1. BaCaBi (I4/mmm, No. 139): SevenNet-0 (machine-learned potential) enthalpy of formation -0.72 eV per atom
2. ordered Al0.25Sc0.5In0.125Ga0.125N (Cmmm, No. 65): PBEsol enthalpy of formation -1.28 eV per atom
3. Li9Sn4 (P63/mmc, No. 194): PBE enthalpy of formation -0.38 eV per atom
4. ordered Ni2Ge0.75Si0.25 (Pmm2, No. 25): WC (remark: doubtful: it includes the strain energy of another functional's geometry) enthalpy of formation -0.33 eV per atom